First-principles data

* Nb2S2SeTe [#156], P3m1 configuration, 8% heteroatomic pairs: optB86b-vdW (remark: doubtful: it includes the strain energy of another functional's geometry) E_rel (reference: P3m1 ordering, 23% unlike pairs) -14.89 meV/atom